DFT results

Task: estimate the DFT-r2SCAN result for the (0001) surface of Ta4Mo3 (R-3m) (19.6 Å film).
Answer: mean nearest-neighbor separation 2.702 angstrom, geometric slab thickness excluding atomic radii 18.21 angstrom and separation of the closest pair of atoms 2.540 angstrom

Task: estimate the DFT-r2SCAN result for Ga2In4Sr3(010) surface (No. 12) (4.9 Å slab).
Answer: mean nearest-neighbor separation 2.967 angstrom, geometric slab thickness excluding atomic radii 2.811 angstrom and separation of the closest pair of atoms 2.751 angstrom

Task: estimate the DFT-PBEsol result for the (001) surface of orthorhombic YFeO3 (Pnma) (7.7 Å film).
Answer: mean nearest-neighbor separation 1.967 angstrom, geometric slab thickness excluding atomic radii 7.042 angstrom and separation of the closest pair of atoms 1.864 angstrom

Q: What does DFT-PBEsol give for a (100) surface slab of GaPd2Y (t ≈ 7 Å, outermost Ga atoms replaced with Al)?
A: The mean nearest-neighbor separation is 2.601 angstrom, the thickness excluding van der Waals radii is 6.038 angstrom and the separation between a replacement atom and the closest atom in the rest of the thin film is 2.533 angstrom.